DFT results

With DFT-PBEsol, we obtain for molybdenum phosphide (space group P6̄m2, #187) a density of states within about 0.2 eV of the Fermi level of 0.384 states/eV per atom, a mean Fermi velocity of 6.297 10⁵ m/s, a Drude plasma energy (mean over directions) of 5.553 eV, a Drude plasma energy (in the basal plane) of 5.249 eV, a Drude plasma energy (along c) of 6.116 eV and a resistivity times mean free path, ρλ (mean over directions) of 10.99 10⁻¹⁶ Ω m². Calculations on TaNbMo2 (space group P4/mmm) with rev-vdW-DF2 yield a density of states within about 0.2 eV of the Fermi level of 0.618 states/eV per atom and a mean Fermi velocity of 6.904 10⁵ m/s. With rev-vdW-DF2, we obtain for Co2HfSi2 (space group I4/mmm) a density of states within about 0.2 eV of the Fermi level of 0.512 states/eV per atom. With PW91, we obtain for Li₅Zr₂ (space group R3̄m, #166) a density of states within about 0.2 eV of the Fermi level of 0.747 states/eV per atom. With AM05, we obtain for Ta3Ru2Al (space group P4/mmm) a density of states within about 0.2 eV of the Fermi level of 0.684 states/eV per atom. With DFT-r2SCAN, we obtain for TaMoN₂ (space group Pmm2, #25) a density of states within about 0.2 eV of the Fermi level of 0.375 states/eV per atom and a mean Fermi velocity of 4.540 10⁵ m/s. Calculations on MgPd (space group Pm3̄m, #221) (using the MgAu cell parameters) with DFT-PBEsol yield a density of states within about 0.2 eV of the Fermi level of 0.477 states/eV per atom, a mean Fermi velocity of 7.883 10⁵ m/s, a Drude plasma energy (mean over directions) of 7.503 eV and a resistivity times mean free path, ρλ (mean over directions) of 8.310 10⁻¹⁶ Ω m². With RPBE, we obtain for δ′-niobium nitride (at 8 GPa) a density of states within about 0.2 eV of the Fermi level of 0.209 states/eV per atom and a mean Fermi velocity of 4.384 10⁵ m/s. With DFT (LDA), we obtain for Ta₂WCN₂ (space group P3m1, #156) a density of states within about 0.2 eV of the Fermi level of 0.123 states/eV per atom. Calculations on 4H-gold with DFT-PBE yield a density of states within about 0.2 eV of the Fermi level of 0.292 states/eV per atom and a mean Fermi velocity of 13.04 10⁵ m/s. Calculations on HfNbCN (space group P3m1, #156) with DFT-PBE yield a density of states within about 0.2 eV of the Fermi level of 0.175 states/eV per atom and a mean Fermi velocity of 4.658 10⁵ m/s. With DFT-PBEsol, we obtain for Hf2VTiN4 (space group I4/mmm) (remark: not the ground state) a density of states within about 0.2 eV of the Fermi level of 0.555 states/eV per atom, a spin polarisation near the Fermi level of 29.64 %, a shear modulus (Hill average) of 168.6 GPa, a Young's modulus (Hill average) of 417.5 GPa, an elastic constant C11 of 566.7 GPa and an elastic constant C12 of 108.5 GPa.